Calculated properties

a-Ni60Al15O25, liquid-quenched, initial magnetic moments all aligned; PBEsol (remark: its elements have begun to separate, so it may depend on the cell's size; a learned potential made the glass); density 6.48 g cm⁻³
diffusion of Sb along the (11-22)[1-100] symmetric tilt GB in hcp Ru; RPBE (remark: the same calculation in r2SCAN missed its lab check); relative energy of substitutional Sb, referenced to the most stable Sb state there 0.00 eV; energy of the Sb–vacancy complex on Ru sites above the most stable Sb configuration there 1.60 eV
gas-phase reaction MoCp2 + Si(NH2)(OSiH3)3 → MoH(NHSi(OSiH3)3)Cp2, second reactant: a molecular model of an amino group on oxide; surface modeled: silicon oxynitride; ωB97X-D3(BJ); Hirshfeld charge on Mo in the product 0.49 e
gaseous SeH(NCO), name: hydrido(isocyanato)selenium; binary-encounter-Bethe (BEB) theory on Hartree-Fock orbitals with an ωB97M-V threshold (remark: this method missed its lab check); maximum total ionisation cross section by electron impact 8.14 Å²
3C-silicon carbide, Si interstitial (Si_{i}), M_tot = 0 μ_B at q = +4, M_tot = 1 μ_B at q = +3; DD-r²SCAN (remark: such values missed their lab check); vertical emission energy for radiative capture of an electron by the defect in charge state +4 0.81 eV; optical ionization energy (vertical) for electron detrapping from charge +3 1.12 eV; vertical emission energy for radiative hole capture at charge state +3 1.48 eV; vertical optical ionization energy, hole to the valence band, initial charge state +4 1.79 eV
an O dangling bond (backed by two Hf) with added H near the interface of amorphous HfO2 on monolayer WS2, 1.2 Å into the amorphous HfO2 from interface 1; r²SCAN+rVV10 (remark: one site in one model; a lower structure may be missing; not checked against measurements); reaction energy for passivation exchanging atoms with gas-phase H2, Fermi level at mid-gap of monolayer WS2, exothermic negative -1.32 eV
GaP (F-43m) with Be on 1.56% of the Ga sites (3.9×10²⁰ cm⁻³), periodic array of neutral dopants, at the undoped r2SCAN lattice; r2SCAN (remark: not checked against measurements); mean lattice strain Δa/a on cell relaxation -0.146 %; (Δa/a)/N_dopant -3.78 Å^3; calculated bandgap variation arising from impurity-induced lattice strain alone -0.007 eV
C_O in the Ti3AlC(001)/m-HfO2(001)/Ti3AlC(001) stack, in monoclinic HfO2, 9.2 Å from the outermost electrode layer at interface 1, site with 3 Hf nearest neighbours, areal density 7.5×10¹³ cm⁻²; LAK (remark: one site in one model; includes a wider rearrangement of the stack; a lone defect's would differ; far spins add noise; not checked against measurements); defect formation energy (DFE) at the electrode's E_F, w.r.t. C(graphite) and molecular O2 6.48 eV